the gas-phase dissociative electron attachment e⁻ + InCl2(iPr-amd) → InCl2 + iPr-amd⁻ (iPr-amd: N,N'-diisopropylacetamidinato) was studied in PBE0-D3(BJ)//ωB97X-D3(BJ) (remark: not checked against measurements), where its reaction threshold energy from thermochemistry at 0 K equals 1.74 eV.
the gas-phase dissociative electron attachment e⁻ + Pt(MeCp)Me2(NH2) → PtMe2(NH2) + MeCp⁻ was studied in B2GP-PLYP-D3(BJ)//ωB97X-D3(BJ) (remark: not checked against measurements), where its reaction threshold energy from thermochemistry at 0 K equals 1.15 eV.
Ni_{i} in α-alumina (R-3c) (charge +1, spin 1/2, about Ci symmetry, nucleus: Ni with 6 O at 2.01 to 2.13 Å and 2 Al at 2.18 Å, part of the defect and with the most spin) was studied in r2SCAN on HSE06 geometries (remark: not checked against measurements), where its nuclear quadrupole coupling constant e²qQ/h of ⁶¹Ni equals -82.3 MHz.
An O atom (bonded to 1 In and 2 Ga at 1.84 to 2.08 Å) in amorphous phase of In-Ga-Zn-O with 2:3:1 cation stoichiometry (defect-free, quenched sample 7) was studied in r2SCAN with semicore states (remark: such values missed their lab check; a learned potential made the glass), where its nuclear quadrupole coupling constant C_Q of ¹⁷O equals 5.23 MHz.
Within r2SCAN-D4/SMD//B3LYP-D4, the wet chemical oxidation of the Si-Si bond in silicon (cluster model SiH(SiH3)2-SiH3) by aqueous HO2⁻ (1 further explicit water, etchant at 1 mol/L, multistep oxidation) (remark: this method missed its lab check; with so few waters the separated reactants lie too high, so the etchant seems too reactive) is found to have a relative Gibbs energy of the pre-reactive complex (25 °C, separated reactants as zero) of 27.9 kJ/mol, a Gibbs free energy of the intermediate (bond intact) relative to the separated reactants at 25 °C of 0.2 kJ/mol, a Gibbs energy at 25 °C of the 2nd TS (forming bond Si–O, breaking bonds Si–Si and O–O) minus that of the separated reactants of 0.9 kJ/mol and a Gibbs free energy of the product complex relative to the separated reactants at 25 °C of -483.4 kJ/mol.
Within rev-vdW-DF2 on r2SCAN+rVV10 geometries, the reaction Si-O + HCl → Si-Cl + H-O of one molecule with one Si-O bond in borophosphosilicate glass with three B and two P to 14 Si (modelled as Si28B6P4O75) (at one 1.61 Å bond picked for a low transition state, with the attacked Si bonded to 4 O, and the leaving O to 2 Si at an angle of 140° to the bond) (remark: the same calculation in r2SCAN+rVV10 missed its lab check on reaction energies; the glass is a bond-switching model; the attacked bond doesn't fully break) is found to have an E(product) − E(empty glass) − E(free molecule) of 0.59 eV.
A C atom (in C6H18N3Ti; bonded to 3 H and N; C-N 1.44 Å) of the adsorbed product of the step Ti(NMe2)4 → Ti(NMe2)3* + NMe2* on clean Ta(110) surface (coverage 0.81 per nm²) was studied in r2SCAN ΔSCF on r2SCAN+rVV10 geometries (remark: its lab check passed, but had no case like this; the product may have lower forms; the hole is probably overscreened in this small cell), where its C 1s BE (vs. EF, one-point calibration to experiment) equals 285.63 eV.
Within optB86b-vdW, a parallel bilayer of Sb2Te3 sliding from AbCaB CaBcA to AbCaB AbCaB stacking (sites lettered from the bottom, anions in capitals) (remark: not checked against measurements; sensitive to the choice of valence shells) is found to have an interlayer binding energy (in AbCaB CaBcA stacking) of 25.77 meV/Å², a sliding barrier (out of AbCaB CaBcA stacking) of 62.27 meV per unit cell, a sliding barrier per area (out of AbCaB CaBcA stacking) of 3.949 meV/Å², a sliding barrier (out of AbCaB AbCaB stacking) of 14.50 meV per unit cell and a peak interlayer shear stress (out of AbCaB CaBcA stacking) of 727 MPa.
Pd_{Al} in aluminum nitride (charge -1, spin 1, about Cs symmetry, nucleus: Al with 4 N at 1.84 to 1.90 Å, 3.17 Å from the atom with the most spin, mean of 2 alike) was studied in DD-PBE0 on HSE06 geometries (remark: the isotropic part lacks core polarization), where its isotropic hyperfine parameter a for ²⁷Al equals -5.12 MHz and its ²⁷Al dipolar hyperfine coupling b (A∥ = a_iso + 2b) equals 0.37 MHz.
A Ga atom (bonded to 4 O; 3.74 Å from the defect) at an O vacancy with one H 2.0 Å away (charge -1; as H on metal; the missing O was bonded to 3 In; the metals nearest to the vacant site are In at 1.7 Å, In at 1.7 Å, In at 2.2 Å, Ga at 3.6 Å and Ga at 3.6 Å) in amorphous phase of In-Ga-Zn-O with 3:1:2 cation stoichiometry was studied in r2SCAN meta-GGA (remark: such values missed their lab check; a learned potential made the glass; metals trap two of the electrons, and in HSE06 such forms are almost never as stable as charge +1; the sign means little, as η is near 1), where its ⁷¹Ga quadrupole coupling C_Q (eQV_zz/h) equals 11.3 MHz and its quadrupolar asymmetry parameter ηQ equals 0.90.
wurtzite GaN alloyed with Sr and Hf at 25% and 25% of the cation sites, respectively (stress-free, one quasi-random Ga24Sr12Hf12N48 cell, lowest unconstrained path found for polarization reversal in 48 formula units) was studied in r2SCAN+rVV10 (remark: the saddle is unconfirmed), where its cell volume per cation at the saddle point equals 28.43 Å^3, its c/a ratio at the transition state equals 1.528 and its theoretical band-gap energy (at the transition state) equals 1.36 eV.
Within r2SCAN meta-GGA, a Zn atom (bonded to 4 O; 2.84 Å from the defect) at an O vacancy (charge +2; the missing O was bonded to 1 Ga and 3 Zn; nearest metals Zn at 2.0 Å, Zn at 2.5 Å, Zn at 2.8 Å, Zn at 2.8 Å and Ga at 3.0 Å) in amorphous phase of In-Ga-Zn-O with 1:3:6 cation stoichiometry (remark: such values missed their lab check; a learned potential made the glass; includes a lasting rearrangement of the glass) is found to have a C_Q (e²qQ/h) of ⁶⁷Zn of -13.3 MHz and a quadrupolar asymmetry parameter ηQ of 0.39.
the gas-phase reaction BH2N(C(CH3)(NCH3))(CH3) → BHN(C(CH3)(NCH3))(CH3) + H was studied in a collision-limit estimate on PBE0-D3(BJ) with Lindemann falloff (remark: not checked against measurements), where its log10(k_max / s⁻¹) at 300 °C in 100 Pa N2, with k_max an upper bound on the rate constant equals -13.9.
Within optB86b-vdW on r2SCAN geometries, vacancy-mediated migration of Cd in pentatitanium trisilicide (P63/mcm) (on Ti's site, paired with a vacancy of Ti, rich limits set by the pure elements or spontaneous vacancies, ignoring other compounds) (remark: the same calculation in r2SCAN missed its lab check; an upper bound; diffusion in real samples may be far faster) is found to have a diffusion activation energy at the equilibrium vacancy concentration under Ti-rich conditions of 5.25 eV and a diffusion activation energy at the equilibrium vacancy concentration under Si-rich conditions of 4.01 eV.
The reaction O-H* + O-SiH3* → (O)2SiH2* + H2 (later ligand exchange; following O-H* + SiH3(NiPr2) → O-SiH3* + HNiPr2; the grafted Si is bonded to one O of the surface) on hydroxylated m-HfO2(001) (7.6 bridging OH nm⁻²) (1.06 nm² cell) was studied in r2SCAN+rVV10 (remark: not checked against measurements; may be largely strain), where its reaction energy ΔE with the products at infinite separation equals 0.10 eV, its reaction energy to the adsorbed products, before desorption equals 0.08 eV and its gaseous product desorption energy equals 0.02 eV.
Within r2SCAN ΔSCF, a Ga atom (with a share of the trapped electrons; neighbours O at 1.89, 1.91 and 1.92 Å; nearest metal Zn at 2.68 Å; 1.46 Å from the defect) at an O vacancy (charge 0; the missing O was bonded to 1 Ga and 2 Zn; nearest metals Ga at 1.5 Å, Zn at 1.5 Å, Zn at 1.8 Å, Ga at 3.1 Å and Zn at 3.2 Å) in amorphous gallium zinc oxide with an atomic Ga:Zn ratio of 1:5 (remark: not checked against measurements; a learned potential made the glass) is found to have a ΔBE(Ga 2p) relative to the Ga mean in the defect-free film of -0.12 eV.
the gas-phase dissociative electron attachment e⁻ + BMe2(OSiMe3) → BMe(OSiMe3) + CH3⁻ was studied in CCSD(T)//ωB97X-D3(BJ) (remark: not checked against measurements), where its reaction threshold energy from thermochemistry at 0 K equals 4.25 eV.
Cd substituting for Ti at the (11-21)[1-100] symmetric tilt grain boundary in hcp Ti (one Cd atom per 0.25 nm² of boundary, pulled along its normal at 0 K with the lateral lattice held, 36-site bicrystal 5.1 Å across at its narrowest with boundaries 13 Å apart) was studied in DFT (PBEsol) (remark: not checked against measurements; a lower structure of the boundary may exist; the cell's two boundaries interact; the boundary hardly binds this guest, so it's unlikely to reach this coverage; usually a few % past an instability), where its theoretical strength σth (maximum normal stress in tension) equals 16.2 GPa.
Within r2SCAN+rVV10//rev-vdW-DF2, the reaction IrF6* → IrF5* + F* on Si-terminated IrSi(011) (axes b < a < c) precovered with 3.8 N(CH3)2 per nm² (1.57 nm² cell) (remark: the same calculation in rev-vdW-DF2 missed its lab check on clean surfaces' barriers; the layer rearranges into a higher form than its reference, and a lower one may exist; any barrier to entering the layer is left out) is found to have a TS energy vs. gas-phase reactant of -4.81 eV.
Within r2SCAN + T-matrix and Boltzmann transport, B_{i} in argutite (germanium dioxide) (charge +3, no free-carrier scattering, 1e20 defects/cm³, averaged over directions) (remark: this method missed its lab check on dopants that give free carriers; the defect's scattering is probably a little low) is found to have a phonon thermal conductivity at 300 K including only the defect's force-constant perturbation and not its mass of 37.2 W/(m·K).
Within r2SCAN+rVV10, the band of the rock of CH3 bonded to Si (the 3rd highest in wavenumber of 3 such; 4 modes per cell) on SiO2 (amorphous, surface OSiMe3: 2.1 nm⁻², surface OH: 2.1 nm⁻²) (1.5 nm² cell) (remark: such values missed their lab check in r2SCAN+rVV10; one small patch, and a learned potential made the glass) is found to have a harmonic vibrational frequency (intensity-weighted average) of 682 cm^-1 and a ν̃_harm with H replaced by ²H of 521 cm^-1.
the aqueous cleavage of the Si-O bond of Si(C(CH3)3)(CH3)2-OSiH3 (a cluster model of a silylated oxide or low-k film) by HF2⁻ (3 further explicit waters, etchant at 1 mol/L, an alternative to the lowest path found, associative path) was studied in LC-ωPBE-D3(BJ)/SMD//B3LYP-D4 (remark: this method missed its lab check), where its free energy of activation ΔG_act (25 °C, max. rise from reactants or any prior minimum) equals 111.4 kJ/mol.
The Ga_{Mg}–Ti_{Mg} pair in magnesium oxide (charge 0, spin 1/2, about C2v symmetry, nucleus: O with 4 Mg at 1.90 to 2.15 Å and 1 Ti at 2.05 Å, 2.05 Å from the atom with the most spin, mean of 2 alike) was studied in r2SCAN on HSE06 geometries (remark: this charge is never the stable one), where its ¹⁷O CQ equals 2.94 MHz and its site spin magnetisation (Voronoi-cell integration) equals 0.007 electrons.
one additional O atom incorporated in an amorphous Ti60Ni40 matrix (mean over cells, without zero-point energy) was studied in r2SCAN meta-GGA (remark: not checked against measurements; a learned potential made the glass), where its ΔE_sol per atom from triplet O2(g) at the lowest-energy site equals -5.88 eV.